First-principles data

compound, symmetry, theory, remark, aggregate shear-wave velocity V_S [km s⁻¹], elastic Debye temperature θ_D [K]
Rb3Cr3TeS5, Cm, PET-OMat-S (machine-learned potential), -, 2.548, 294.6
GdAgO, P4/nmm, r2SCAN, -, 1.890, 236.5
Cd6S2TeSe3, Cm, Stillinger-Weber (force field), -, 2.375, 259.8
Mg2BiAsP2, P1, PBEsol, -, 1.831, 211.6
Ag2PdPt5, Amm2, PET-OMAD-S (machine-learned potential), -, 1.805, 244.2
Ba9Te2Se, C2/m, PET-OMAD-S (machine-learned potential), -, 1.203, 105.7
Ta2CoNi3, R-3m, PBEsol, -, 2.981, 428.3
Mg2HgZnTe2Se2, Pmm2, PET-OMat-S (machine-learned potential), -, 1.765, 189.1
K4Na2Li2TeSe3, Fmm2, PBEsol, -, 2.031, 222.4
PdPtAg10, C2/m, MACE-MPA-0 (machine-learned potential), -, 1.727, 222.7
TaMoAu2, Cmmm, PBEsol, -, 2.155, 284.1
ScBiAl2O6, R3, PET-OMAD-S (machine-learned potential), -, 3.796, 576.4
CdHgZn4S2Te4, C222, Stillinger-Weber (force field), -, 1.975, 220.3
Cd3HgZn2Se6, Cm, PBEsol, -, 1.723, 194.1
Y3LuZn2In2, I4mm, SevenNet-l3i5 (machine-learned potential), doubtful: it relaxed to a cell whose proportions differ from the given one's by over 8%, 1.520, 175.7
NaAg2BiBr4Cl2, P1, PET-OMat-S (machine-learned potential), -, 1.044, 111.9
Mg4BeCdTe6, Cm, PET-OMat-S (machine-learned potential), -, 1.858, 194.2
BeMg3SeTe3, Cm, PBEsol, -, 1.931, 211.6
LuTaSe4, P2/c, HSE03, -, 1.806, 207.6
La3LuS4TeSe, P1, PBEsol, -, 1.772, 187.5
Ti8CO, Fm-3m, MACE-MPA-0 (machine-learned potential), -, 3.651, 499.4
Ti2FeIr2PtAl2, P-4m2, PBEsol, -, 3.121, 432.6
YSc2Cu3O6, C2/m, MACE-MPA-0 (machine-learned potential), -, 2.901, 403.3
Ca4P2IBr, P2/m, PBEsol+SOC, -, 2.657, 291.0